DFT results

gas-phase dissociation SbH2Ph⁻ → SbHPh + H⁻
functional: ωB97M-V//ωB97X-D3(BJ)
remark: not checked against measurements; the ion is at best metastable
dissociation energy at 0 K: 1.56 eV

Al$_{2}$O$_{3}$ on arsenic-terminated (001) In$_{0.5}$Ga$_{0.5}$As, O atom (bonded to 4 Al at 1.88 to 2.15 Å; 1.8 Å into the amorphous Al2O3 from the interface) in a stack
functional: hybrid DFT (HSE06)
remark: one small model of the interface; the alloy is an ordered stand-in
intrinsic-atomic-orbital (IAO) charge of O (ground state): -0.87 e

aqueous oxidation of the Si-Si bond of Si(OSiH3)3-SiH3 (a cluster model of silicon under its native oxide) by peracetic acid, explicit solvation by 3 extra waters, 1 molar etchant, oxidation in more than one elementary step
functional: PBE0-D3(BJ)/SMD//B3LYP-D4
remark: this method missed its lab check
Gibbs energy barrier at 25 °C (largest rise from the reactants or any minimum reached first): 77.7 kJ/mol
log10 of the Eyring rate per bond in s⁻¹ (25 °C, 1 mol/L of etchant): -0.8

interstitial O near the interface of amorphous HfO2 on amorphous InGaZn4O7, 1.9 Å into the amorphous HfO2 from interface 1, bonded to 2 Hf + 1 O at charge +2, bonded to 4 Hf at charge -2
functional: hybrid DFT (HSE06)
remark: one site in one model
net spin moment (charge state +1): 1 μB
length of the O atom's shortest bond, to O (charge state +1): 1.31 Å
intrinsic atomic orbital (IAO) charge of the O atom (charge state +1): -0.22 e
largest Hirshfeld spin of one atom, on O (charge state +1): 0.49 μB

wurtzite AlN with Gd on 8.33% of the cation sites, (0001) film at -3% biaxial strain, one quasi-random Al44Gd4N48 cell
functional: r2SCAN+rVV10
remark: not checked against measurements
static permittivity perpendicular to c (at fixed strain): 8.25
static permittivity along c (at fixed strain): 9.73

Hf$_{0.5}$Zr$_{0.5}$O$_{2}$ (Pca2₁), uniform switching with polar-spacer interchange, (111) film, ε$_{biax}$ = +2%, one quasirandom Hf$_{16}$Zr$_{16}$O$_{64}$ cell
functional: r2SCAN+rVV10
remark: not checked against measurements
spontaneous polarization (half the charge switched along c): 48.4 μC/cm²
spontaneous polarization (normal to the film): 27.6 μC/cm²

Cu$_{2}$O(100) slab with 5.6 bridge-bonded OH per nm² (native Cu oxide model), reaction O-H* + Ru(tmm)(CO)3 → O-Ru(CO)3(tmm·H)* (Ru(tmm)(CO)3 = tricarbonyl(trimethylenemethane)ruthenium) at a full inhibitor layer of acetylacetone (enol) (bound by Hacac + OH* → C5H7O2* + H2O; 2.8 per nm²), slab cell with a surface area of 1.43 nm²
functional: optB88-vdW//r2SCAN+rVV10
remark: not checked against measurements; a higher saddle may lie on the way; from a constrained structure, not a true saddle; the true top may be higher
transition-state energy (relative to the separated reactants): 2.37 eV
activation barrier (from the adsorbed state): 2.93 eV
shift of the transition-state energy by the inhibitor (inhibited less uninhibited surface, each at its best site): 2.20 eV

monoclinic (P21/c) ZrO2 with Er on 6.25% of the cation sites and compensating vacancies on 1.56% of the O sites, stress-free, one quasi-random Zr30Er2O63 cell
functional: r2SCAN+rVV10
remark: not checked against measurements
shortest edge of the pseudocubic cell: 5.166 Å
middle edge of the pseudocubic cell: 5.226 Å
longest edge of the pseudocubic cell: 5.325 Å